DFT results

## α-LiH2N (I-4), at 2 GPa
GLLB-SC results
CBM effective mass: 0.59 m₀

## GeO (No. 129)
LDA (VWN) results
CBM effective mass: 0.31 m₀